First-principles data

According to HSE, Lu- and Ta-codoped o-ZrO2 (Pca2₁), Lu at 6.25% and Ta at 6.25% of the cation sublattice (stress-free, one quasi-random Zr28Lu2Ta2O64 cell, single domain, axis 1 the long one and 3 along the polarization as counted from fluorite) (remark: not checked against measurements) has a C11 of 341 GPa, a C22 of 397 GPa, a C33 of 390 GPa, a C23 of 129 GPa, a C13 of 98 GPa and a C12 of 130 GPa.
At the r²SCAN level, wurtzite GaN containing 4.17 at.% gadolinium relative to total cations (stress-free, one quasi-random Ga46Gd2N48 cell, single domain) (remark: not checked against measurements) shows a C11 of 338 GPa, a C12 of 130 GPa, a C13 of 101 GPa, a C33 of 365 GPa and a C44 of 90 GPa.
At the r²SCAN level, vacancy-compensated Gd-doped Pca2₁ HfO2, Gd on 6.25% of cation sites and vacancies on 1.56% of O sites ((001) film at -1% biaxial strain, one quasi-random Hf30Gd2O63 cell, single domain, axis 1 the long one and 3 along the polarization as counted from fluorite) (remark: not checked against measurements) shows a C11 of 404 GPa, a C22 of 399 GPa, a C33 of 406 GPa, a C23 of 137 GPa, a C13 of 125 GPa and a C12 of 167 GPa.
At the GGA-PBEsol level, Ca- and W-codoped o-Hf0.5Zr0.5O2 (Pca2₁), Ca at 6.25% and W at 6.25% of the cation sublattice (stress-free, one quasi-random Hf14Zr14Ca2W2O64 cell, single domain, axis 1 the long one and 3 along the polarization as counted from fluorite) (remark: not checked against measurements) shows a C11 of 338 GPa, a C22 of 361 GPa, a C33 of 353 GPa, a C23 of 121 GPa, a C13 of 105 GPa and a C12 of 132 GPa.
According to r2SCAN+rVV10, polar o-Hf0.5Zr0.5O2 with 12.5% of the cations replaced by Ce ((111) film at 0% biaxial strain, one quasi-random Hf14Zr14Ce4O64 cell, single domain, axis 1 the long one and 3 along the polarization as counted from fluorite) (remark: not checked against measurements) has a C11 of 362 GPa, a C22 of 388 GPa, a C33 of 380 GPa, a C23 of 136 GPa, a C13 of 119 GPa and a C12 of 147 GPa.
According to GGA-PBEsol, vacancy-compensated Sc-doped Pca2₁ HfO2, Sc on 12.5% of cation sites and vacancies on 3.12% of O sites (stress-free, one quasi-random Hf28Sc4O62 cell, single domain, axis 1 the long one and 3 along the polarization as counted from fluorite) (remark: not checked against measurements) has a C11 of 364 GPa, a C22 of 379 GPa, a C33 of 379 GPa, a C23 of 128 GPa, a C13 of 113 GPa and a C12 of 145 GPa.
According to r²SCAN, Pca2₁ HfO2 with Ce on 12.5% of cation sites, the dopants filling neighbouring cation planes one after another along a (stress-free, Hf28Ce4O64 cell, single domain, axis 1 the long one and 3 along the polarization as counted from fluorite) (remark: not checked against measurements) has a C11 of 354 GPa, a C22 of 389 GPa, a C33 of 375 GPa, a C23 of 129 GPa, a C13 of 108 GPa and a C12 of 145 GPa.
According to DFT-LDA, wurtzite AlN alloyed with B and Y at 8.33% and 8.33% of the cation sites, respectively (stress-free, one quasi-random Al40B4Y4N48 cell, single domain) (remark: not checked against measurements) has a C11 of 342 GPa, a C12 of 141 GPa, a C13 of 126 GPa, a C33 of 326 GPa and a C44 of 98 GPa.
According to DFT-LDA, wurtzite Al0.83Sc0.17N containing 16.7 at.% yttrium relative to total cations (stress-free, one quasi-random Al32Sc8Y8N48 cell, single domain) (remark: not checked against measurements) has a C11 of 275 GPa, a C12 of 150 GPa, a C13 of 132 GPa, a C33 of 209 GPa and a C44 of 87 GPa.
According to HSE, Gd- and Ta-codoped o-ZrO2 (Pca2₁), Gd at 6.25% and Ta at 6.25% of the cation sublattice (stress-free, one quasi-random Zr28Gd2Ta2O64 cell, single domain, axis 1 the long one and 3 along the polarization as counted from fluorite) (remark: not checked against measurements) has a C11 of 331 GPa, a C22 of 393 GPa, a C33 of 384 GPa, a C23 of 128 GPa, a C13 of 97 GPa and a C12 of 128 GPa.
According to HSE, polar orthorhombic ZrO2 (space group Pca2_1) with 12.5% of the cations replaced by Ta and 6.25% of the anions replaced by N (stress-free, one quasi-random Zr28Ta4O60N4 cell, single domain, axis 1 the long one and 3 along the polarization as counted from fluorite) (remark: not checked against measurements) has a C11 of 353 GPa, a C22 of 413 GPa, a C33 of 414 GPa, a C23 of 136 GPa, a C13 of 101 GPa and a C12 of 130 GPa.
At the r2SCAN+rVV10 level, vacancy-compensated Gd-doped Pca2₁ HfO2, Gd on 12.5% of cation sites and vacancies on 3.12% of O sites ((111) film at -2% biaxial strain, one quasi-random Hf28Gd4O62 cell, single domain, axis 1 the long one and 3 along the polarization as counted from fluorite) (remark: not checked against measurements) shows a C11 of 390 GPa, a C22 of 399 GPa, a C33 of 399 GPa, a C23 of 145 GPa, a C13 of 142 GPa and a C12 of 168 GPa.
At the r²SCAN level, wurtzite AlN with Sc on 33.3% of the cation sites, with the dopants filling whole columns along c (stress-free, Al32Sc16N48 cell, single domain) shows a C11 of 314 GPa, a C12 of 147 GPa, a C13 of 129 GPa, a C33 of 230 GPa and a C44 of 103 GPa.
According to HSE, wurtzite Al0.75Sc0.25N with Ti on 8.33% of the cation sites and C on 8.33% of the anion sites (stress-free, one quasi-random Al32Sc12Ti4C4N44 cell, single domain) (remark: not checked against measurements) has a C11 of 321 GPa, a C12 of 154 GPa, a C13 of 132 GPa, a C33 of 218 GPa and a C44 of 110 GPa.
At the r2SCAN+rVV10 level, vacancy-compensated Y-doped Pca2₁ HfO2, Y on 6.25% of cation sites and vacancies on 1.56% of O sites ((111) film at 0% biaxial strain, one quasi-random Hf30Y2O63 cell, single domain, axis 1 the long one and 3 along the polarization as counted from fluorite) (remark: not checked against measurements) shows a C11 of 388 GPa, a C22 of 398 GPa, a C33 of 394 GPa, a C23 of 131 GPa, a C13 of 118 GPa and a C12 of 153 GPa.
According to r²SCAN, vacancy-compensated Ba-doped Pca2₁ ZrO2, Ba on 3.12% of cation sites and vacancies on 1.56% of O sites ((111) film at -3% biaxial strain, one quasi-random Zr31BaO63 cell, single domain, axis 1 the long one and 3 along the polarization as counted from fluorite) (remark: not checked against measurements) has a C11 of 399 GPa, a C22 of 358 GPa, a C33 of 345 GPa, a C23 of 115 GPa, a C13 of 126 GPa and a C12 of 162 GPa.
At the r²SCAN level, wurtzite AlN with Be on 12.5% of the cation sites and Ge on 12.5% of the cation sites (stress-free, one quasi-random Al36Be6Ge6N48 cell, single domain) (remark: not checked against measurements) shows a C11 of 397 GPa, a C12 of 130 GPa, a C13 of 100 GPa, a C33 of 377 GPa and a C44 of 119 GPa.
At the r2SCAN+rVV10 level, wurtzite GaN with Sc on 16.7% of the cation sites ((0001) film at +2% biaxial strain, one quasi-random Ga40Sc8N48 cell, single domain) (remark: not checked against measurements) shows a C11 of 293 GPa, a C12 of 118 GPa, a C13 of 107 GPa, a C33 of 268 GPa and a C44 of 91 GPa.
According to DFT-LDA, vacancy-compensated Yb-doped Pca2₁ HfO2, Yb on 6.25% of cation sites and vacancies on 1.56% of O sites (stress-free, one quasi-random Hf30Yb2O63 cell, single domain, axis 1 the long one and 3 along the polarization as counted from fluorite) (remark: not checked against measurements) has a C11 of 411 GPa, a C22 of 402 GPa, a C33 of 395 GPa, a C23 of 138 GPa, a C13 of 135 GPa and a C12 of 169 GPa.
At the DFT-LDA level, polar o-ZrO2 with 6.25% of the cations replaced by Ti ((001) film at +3% biaxial strain, one quasi-random Zr30Ti2O64 cell, single domain, axis 1 the long one and 3 along the polarization as counted from fluorite) (remark: not checked against measurements) shows a C11 of 204 GPa, a C22 of 339 GPa, a C33 of 327 GPa, a C23 of 108 GPa, a C13 of 70 GPa and a C12 of 48 GPa.
At the GGA-PBEsol level, wurtzite GaN alloyed with Ca and Zr at 8.33% and 8.33% of the cation sites, respectively (stress-free, one quasi-random Ga40Ca4Zr4N48 cell, single domain) (remark: not checked against measurements) shows a C11 of 281 GPa, a C12 of 127 GPa, a C13 of 104 GPa, a C33 of 280 GPa and a C44 of 74 GPa.
According to r2SCAN+rVV10, polar o-HfO2 with 12.5% of the cations replaced by Ce (stress-free, one quasi-random Hf28Ce4O64 cell, single domain, axis 1 the long one and 3 along the polarization as counted from fluorite) (remark: not checked against measurements) has a C11 of 375 GPa, a C22 of 397 GPa, a C33 of 388 GPa, a C23 of 139 GPa, a C13 of 122 GPa and a C12 of 153 GPa.
At the DFT-LDA level, wurtzite Al0.67Sc0.33N with La on 16.7% of the cation sites ((0001) film at -1% biaxial strain, one quasi-random Al24Sc16La8N48 cell, single domain) (remark: not checked against measurements) shows a C11 of 204 GPa, a C12 of 131 GPa, a C13 of 120 GPa, a C33 of 196 GPa and a C44 of 64 GPa.
At the HSE level, wurtzite GaN with Sc on 66.7% of the cation sites (stress-free, one quasi-random Sc32Ga16N48 cell, single domain) (remark: not checked against measurements) shows a C11 of 264 GPa, a C12 of 174 GPa, a C13 of 121 GPa, a C33 of 148 GPa and a C44 of 124 GPa.
According to DFT-LDA, polar orthorhombic (Pca21) ZrO2 with Y on 3.12% of the cation sites, Sc on 3.12% of the cation sites and compensating vacancies on 1.56% of the O sites (stress-free, one quasi-random Zr30YScO63 cell, single domain, axis 1 the long one and 3 along the polarization as counted from fluorite) (remark: not checked against measurements) has a C11 of 384 GPa, a C22 of 383 GPa, a C33 of 374 GPa, a C23 of 134 GPa, a C13 of 130 GPa and a C12 of 163 GPa.
According to r²SCAN, La- and Nb-codoped o-HfO2 (Pca2₁), La at 6.25% and Nb at 6.25% of the cation sublattice ((001) film at +2% biaxial strain, one quasi-random Hf28La2Nb2O64 cell, single domain, axis 1 the long one and 3 along the polarization as counted from fluorite) (remark: not checked against measurements) has a C11 of 90 GPa, a C22 of 331 GPa, a C33 of 332 GPa, a C23 of 92 GPa, a C13 of 12 GPa and a C12 of 9 GPa.
At the r²SCAN level, ZrO2 (polar orthorhombic, Pca2_1) co-doped with Al on 6.25% and Si on 3.12% of cation sites, with charge-compensating vacancies on 1.56% of the O sublattice (stress-free, one quasi-random Zr29Al2SiO63 cell, single domain, axis 1 the long one and 3 along the polarization as counted from fluorite) (remark: not checked against measurements; the polar phase is strongly distorted) shows a C11 of 276 GPa, a C22 of 381 GPa, a C33 of 392 GPa, a C23 of 138 GPa, a C13 of 89 GPa and a C12 of 114 GPa.
According to GGA-PBEsol, HfO2 (polar orthorhombic, Pca2_1) co-doped with Al on 6.25% and Ce on 3.12% of cation sites, with charge-compensating vacancies on 1.56% of the O sublattice (stress-free, one quasi-random Hf29Al2CeO63 cell, single domain, axis 1 the long one and 3 along the polarization as counted from fluorite) (remark: not checked against measurements) has a C11 of 340 GPa, a C22 of 379 GPa, a C33 of 368 GPa, a C23 of 128 GPa, a C13 of 110 GPa and a C12 of 140 GPa.
According to GGA-PBEsol, wurtzite GaN alloyed with Sr and Hf at 25% and 25% of the cation sites, respectively (stress-free, one quasi-random Ga24Sr12Hf12N48 cell, single domain) (remark: not checked against measurements) has a C11 of 185 GPa, a C12 of 113 GPa, a C13 of 93 GPa, a C33 of 154 GPa and a C44 of 52 GPa.
At the DFT-LDA level, polar orthorhombic (Pca21) ZrO2 with La on 3.12% of the cation sites and Cl on 1.56% of the anion sites (stress-free, one quasi-random Zr31LaO63Cl cell, single domain, axis 1 the long one and 3 along the polarization as counted from fluorite) (remark: not checked against measurements) shows a C11 of 378 GPa, a C22 of 370 GPa, a C33 of 355 GPa, a C23 of 127 GPa, a C13 of 118 GPa and a C12 of 159 GPa.
At the HSE level, wurtzite GaN with Ca on 25% of the cation sites and Hf on 25% of the cation sites (stress-free, one quasi-random Ga24Ca12Hf12N48 cell, single domain) (remark: not checked against measurements) shows a C11 of 219 GPa, a C12 of 120 GPa, a C13 of 107 GPa, a C33 of 163 GPa and a C44 of 66 GPa.
According to r²SCAN, vacancy-compensated La-doped Pca2₁ HfO2, La on 6.25% of cation sites and vacancies on 1.56% of O sites ((001) film at -1% biaxial strain, one quasi-random Hf30La2O63 cell, single domain, axis 1 the long one and 3 along the polarization as counted from fluorite) (remark: not checked against measurements) has a C11 of 388 GPa, a C22 of 380 GPa, a C33 of 396 GPa, a C23 of 136 GPa, a C13 of 121 GPa and a C12 of 157 GPa.